Relaxed structures from a DFT study of these cases:
- an O dangling bond (backed by one Ge) with F in place of the O near the interface of GeO2 on Ge(001)
- an O dangling bond (backed by one Ge) near the interface of GeO2 on Ge(001)

They can include metastable forms and reference structures, such as a clean host or a free molecule. Learned potentials proposed many of the starting structures, and made any amorphous part.

A periodic cell (FGe124H5O62), relaxed in r2SCAN:
192
Lattice="11.3532 0 0 0 11.3532 0 0.4811 -0.3806 28.5721" pbc="T T T"
O 5.007 4.834 0.111
H 4.361 9.276 0.063
O 5.79 0.572 0.588
O 3.164 2.825 0.823
O 8.577 8.225 0.788
H 11.146 5.424 1.014
Ge 7.215 1.368 1.315
Ge 2.033 7.434 1.278
Ge 9.76 9.471 1.306
Ge 1.973 1.649 1.445
Ge 4.283 4.028 1.513
Ge 10.184 4.356 1.532
Ge 3.868 9.163 1.487
Ge 7.452 7.108 1.659
Ge 0.197 8.395 2.65
Ge 8.605 11.186 2.649
Ge 2.945 5.633 2.745
Ge 3.058 11.175 2.705
Ge 0.183 2.748 2.759
Ge 5.919 2.789 2.831
Ge 5.737 8.351 2.861
Ge 8.744 5.594 3.026
Ge 10.072 1.259 4.089
Ge 1.525 9.876 4.147
Ge 4.493 1.254 4.159
Ge 1.555 4.196 4.195
Ge 7.19 9.857 4.173
Ge 7.263 4.167 4.318
Ge 4.397 6.904 4.278
Ge 10.22 7.045 4.265
Ge 3.024 2.723 5.535
Ge 8.711 2.686 5.603
Ge 2.962 8.419 5.581
Ge 8.681 8.456 5.571
Ge 0.115 11.252 5.59
Ge 5.815 5.542 5.714
Ge 0.204 5.582 5.686
Ge 5.856 11.253 5.661
Ge 1.572 1.33 6.969
Ge 10.105 4.135 7.032
Ge 7.274 7.025 7.012
Ge 4.403 9.819 7.019
Ge 10.07 9.844 7.047
Ge 7.288 1.307 7.062
Ge 4.399 4.098 7.07
Ge 1.609 7.002 7.077
Ge 2.979 -0.095 8.398
Ge 0.184 2.73 8.441
Ge 8.672 5.579 8.412
Ge 5.843 8.416 8.444
Ge 8.681 -0.102 8.497
Ge 5.85 2.709 8.468
Ge 3.012 5.561 8.486
Ge 0.147 8.408 8.452
Ge 7.266 4.175 9.843
Ge 1.591 9.833 9.835
Ge 4.394 1.295 9.851
Ge 10.129 1.319 9.886
Ge 1.579 4.138 9.896
Ge 4.453 6.985 9.884
Ge 10.075 6.977 9.864
Ge 7.24 9.829 9.898
Ge 8.705 2.788 11.249
Ge 0.199 -0.127 11.279
Ge 5.776 -0.117 11.287
Ge 3.018 2.717 11.307
Ge 5.852 5.549 11.299
Ge 11.494 5.564 11.284
Ge 3.02 8.435 11.262
Ge 8.664 8.392 11.3
Ge 7.201 1.395 12.577
Ge 1.589 7.006 12.641
Ge 1.627 1.255 12.722
Ge 4.424 4.152 12.74
Ge 10.103 4.159 12.747
Ge 7.238 6.97 12.729
Ge 10.13 9.809 12.683
Ge 4.384 9.832 12.773
Ge 8.625 -0.037 13.886
Ge 11.569 2.683 14.087
Ge 2.966 5.601 14.089
Ge 11.585 8.385 14.128
Ge 5.853 2.724 14.151
Ge 8.681 5.603 14.165
Ge 5.784 8.366 14.152
Ge 2.993 -0.119 14.278
Ge 7.318 9.858 15.316
Ge 10.061 1.243 15.371
Ge 1.63 4.113 15.496
Ge 7.261 4.17 15.572
Ge 4.274 7.017 15.623
Ge 10.185 6.962 15.569
Ge 4.525 1.26 15.657
Ge 1.558 9.772 15.73
Ge 9.17 8.943 16.576
Ge 10.891 10.765 16.725
Ge 8.946 2.879 16.782
Ge 3.337 3.028 16.923
Ge 11.358 5.26 16.896
Ge 5.639 5.459 16.893
Ge 6.031 11.123 16.906
O 10.108 4.082 17.319
Ge 2.954 8.396 17.287
O 4.494 4.246 17.528
H 6.918 0.618 17.814
H 0.59 5.622 18.24
O 6.37 6.445 18.188
O 8.408 8.825 18.187
O 10.806 0.161 18.35
O 8.458 2.159 18.332
O 2.533 2.458 18.4
Ge 4.703 9.723 18.397
O 2.103 7.414 18.578
O 3.954 11.09 19.249
O 10.683 7.483 19.342
O 6.746 3.92 19.566
Ge 9.204 8.391 19.678
O 5.507 8.747 19.655
O 1.116 9.725 19.659
Ge 8.25 3.03 19.823
Ge 6.357 7.221 19.762
Ge 0.967 7.987 19.797
Ge 11.089 10.779 19.9
Ge 2.626 2.972 20.066
O 9.642 4.015 20.174
O 3.848 4.196 20.283
O 1.131 3.759 20.47
O 7.963 7.462 20.459
O 9.731 9.84 20.52
Ge 5.509 4.41 20.733
Ge 3.988 0.231 20.912
O 11.536 0.707 20.963
O 5.652 6.138 20.959
O 2.92 1.597 21.102
O 8.056 1.915 21.153
O 5.628 0.664 21.338
Ge 10.964 3.896 21.307
O 1.262 7.578 21.471
O 3.494 10.238 21.895
Ge 6.587 1.9 22.108
O 10.899 5.421 22.107
O 5.86 3.491 22.178
Ge 11.209 1.074 22.637
O 10.69 2.735 22.576
O 5.709 8.45 22.583
Ge 0.444 6.731 22.783
O 10.014 -0.022 23.22
Ge 4.42 9.508 23.178
O 10.472 7.573 23.611
O 1.238 0.938 23.709
O 7.013 1.506 23.737
F 3.32 2.84 23.723
O 7.727 6.457 23.7
Ge 6.135 7.207 23.775
O 1.72 6.248 23.883
O 4.702 6.171 23.947
O 3.227 8.626 24.097
O 5.014 10.843 24.149
Ge 3.209 6.93 24.538
Ge 2.028 2.188 24.632
Ge 9.257 6.75 24.605
O 7.919 10.341 24.644
Ge 6.56 0.095 24.651
Ge 9.518 -0.284 24.886
O 0.968 3.535 24.869
O 10.049 5.263 25.101
O 6.046 8.259 25.19
O 10.502 9.791 25.535
H 9.509 0.975 25.728
O 2.807 1.489 26.014
Ge 11.235 4.323 25.979
O 8.758 7.647 26.039
O 6.42 0.677 26.297
O 3.099 6.725 26.276
Ge 7.113 8.025 26.539
O 1.714 10.162 26.492
O 10.385 3.014 26.79
O 11.799 7.717 26.903
Ge 11.524 9.436 26.88
Ge 2.662 0.129 27.093
O 0.88 5.1 27.196
O 6.407 6.615 27.284
Ge 1.747 6.632 27.411
O 6.929 9.461 27.524
O 4.207 10.763 27.477
Ge 5.948 10.937 27.563
O 8.124 4.353 27.652
Ge 9.359 3.225 28.212
Ge 6.953 5.413 28.438
O 10.799 9.914 28.404
O 1.78 0.651 28.508
O 8.609 1.65 28.515

A periodic cell (FGe124H5O62), relaxed in HSE06:
192
Lattice="11.3532 0 0 0 11.3532 0 0.4811 -0.3806 28.5721" pbc="T T T"
O 5.003 4.855 0.148
H 4.335 9.302 0.078
O 5.805 0.555 0.582
O 8.58 8.24 0.821
O 3.16 2.832 0.859
H 11.158 5.43 1.03
Ge 7.206 1.357 1.331
Ge 2.03 7.43 1.29
Ge 9.765 9.478 1.329
Ge 1.971 1.654 1.461
Ge 4.278 4.034 1.533
Ge 10.188 4.366 1.544
Ge 3.857 9.169 1.507
Ge 7.452 7.116 1.666
Ge 0.195 8.393 2.664
Ge 3.047 11.178 2.725
Ge 8.602 11.188 2.668
Ge 0.178 2.75 2.77
Ge 5.911 2.783 2.841
Ge 2.939 5.637 2.762
Ge 5.733 8.353 2.87
Ge 8.739 5.597 3.035
Ge 10.069 1.262 4.1
Ge 4.486 1.255 4.172
Ge 1.55 4.198 4.205
Ge 1.518 9.874 4.159
Ge 7.184 9.857 4.184
Ge 7.259 4.165 4.323
Ge 4.393 6.907 4.288
Ge 10.216 7.046 4.275
Ge 3.019 2.725 5.542
Ge 8.707 2.687 5.609
Ge 2.958 8.422 5.588
Ge 8.677 8.457 5.577
Ge 0.109 11.252 5.599
Ge 5.811 5.542 5.718
Ge 0.198 5.583 5.694
Ge 5.851 11.254 5.67
Ge 1.567 1.331 6.972
Ge 10.1 4.136 7.038
Ge 7.27 7.024 7.014
Ge 4.398 9.819 7.024
Ge 7.285 1.308 7.066
Ge 4.394 4.099 7.074
Ge 1.606 7.004 7.081
Ge 10.064 9.844 7.052
Ge 2.974 -0.093 8.4
Ge 0.18 2.729 8.443
Ge 8.667 5.581 8.414
Ge 5.84 8.416 8.444
Ge 8.676 -0.102 8.5
Ge 5.846 2.71 8.469
Ge 3.008 5.562 8.487
Ge 0.142 8.409 8.453
Ge 7.261 4.177 9.842
Ge 1.585 9.834 9.834
Ge 4.389 1.297 9.85
Ge 10.125 1.319 9.885
Ge 1.575 4.138 9.895
Ge 4.448 6.986 9.881
Ge 10.07 6.979 9.864
Ge 7.236 9.829 9.898
Ge 8.702 2.789 11.244
Ge 0.194 -0.127 11.276
Ge 5.771 -0.118 11.283
Ge 3.013 2.718 11.304
Ge 5.846 5.55 11.295
Ge 11.49 5.565 11.28
Ge 3.018 8.436 11.256
Ge 8.66 8.394 11.299
Ge 7.198 1.396 12.568
Ge 1.587 7.007 12.631
Ge 1.623 1.253 12.716
Ge 4.418 4.154 12.735
Ge 10.101 4.159 12.74
Ge 7.232 6.972 12.722
Ge 10.126 9.811 12.682
Ge 4.379 9.832 12.767
Ge 8.62 -0.032 13.881
Ge 5.848 2.721 14.136
Ge 11.566 2.684 14.078
Ge 2.961 5.604 14.083
Ge 5.779 8.367 14.143
Ge 11.585 8.386 14.115
Ge 8.676 5.603 14.15
Ge 2.987 -0.121 14.268
Ge 7.31 9.863 15.306
Ge 10.056 1.251 15.364
Ge 1.623 4.115 15.486
Ge 10.181 6.965 15.545
Ge 4.518 1.261 15.64
Ge 7.255 4.168 15.552
Ge 4.271 7.023 15.613
Ge 1.554 9.771 15.717
Ge 9.172 8.947 16.551
Ge 10.89 10.769 16.709
Ge 8.938 2.887 16.774
Ge 6.021 -0.226 16.897
Ge 3.334 3.027 16.904
Ge 11.346 5.265 16.876
Ge 5.636 5.455 16.871
O 10.089 4.101 17.291
Ge 2.949 8.398 17.274
O 4.496 4.239 17.488
H 6.911 0.627 17.8
H 0.586 5.634 18.215
O 6.38 6.419 18.166
O 8.428 8.812 18.161
O 10.824 0.14 18.341
O 8.449 2.171 18.32
O 2.55 2.452 18.383
Ge 4.697 9.724 18.387
O 2.097 7.413 18.554
O 10.683 7.474 19.331
O 3.963 11.071 19.269
O 6.753 3.919 19.572
O 5.516 8.725 19.606
O 1.111 9.698 19.647
Ge 6.362 7.207 19.727
Ge 9.207 8.381 19.654
Ge 8.249 3.027 19.817
Ge 0.966 7.968 19.78
Ge 11.098 10.761 19.889
Ge 2.632 2.962 20.045
O 9.648 3.992 20.173
O 3.857 4.177 20.259
O 1.131 3.731 20.444
O 7.963 7.455 20.422
O 9.735 9.828 20.488
Ge 5.508 4.41 20.718
Ge 3.997 0.228 20.921
O 5.646 6.135 20.919
O 11.567 0.66 20.968
O 2.937 1.598 21.084
O 8.041 1.92 21.145
O 5.624 0.678 21.349
Ge 10.975 3.874 21.292
O 1.244 7.554 21.45
O 3.515 10.248 21.919
Ge 6.585 1.912 22.108
O 10.93 5.385 22.112
O 5.859 3.499 22.161
O 10.708 2.7 22.544
Ge 11.254 1.056 22.631
O 5.703 8.438 22.59
Ge 0.447 6.715 22.772
O 10.09 -0.051 23.241
Ge 4.435 9.507 23.195
O 10.469 7.536 23.604
O 1.29 0.971 23.691
O 7 1.527 23.737
O 7.722 6.446 23.692
F 3.33 2.904 23.771
Ge 6.133 7.194 23.769
O 4.7 6.17 23.95
O 1.731 6.262 23.863
O 3.251 8.62 24.114
O 5.047 10.83 24.157
Ge 3.211 6.926 24.54
Ge 2.041 2.214 24.646
Ge 9.248 6.73 24.596
O 7.938 10.379 24.63
Ge 6.575 0.116 24.654
Ge 9.543 -0.284 24.889
O 0.946 3.523 24.895
O 10.035 5.255 25.119
O 6.057 8.239 25.179
O 10.476 9.789 25.595
H 9.545 0.992 25.707
O 2.802 1.509 26.029
Ge 11.219 4.321 25.995
O 8.743 7.63 26.019
O 6.431 0.672 26.303
O 3.084 6.708 26.271
Ge 7.109 8.014 26.532
O 1.694 10.211 26.491
O 10.372 3.024 26.815
O 0.48 7.745 26.947
Ge 11.534 9.453 26.91
Ge 2.668 0.149 27.1
O 0.86 5.116 27.198
O 6.417 6.611 27.29
Ge 1.752 6.626 27.421
O 6.907 9.451 27.503
O 4.21 10.777 27.465
Ge 5.948 10.933 27.56
O 8.108 4.337 27.696
Ge 9.353 3.223 28.237
Ge 6.947 5.417 28.45
O 10.829 9.916 28.443
O 1.8 0.66 28.521
O 8.624 1.652 28.562
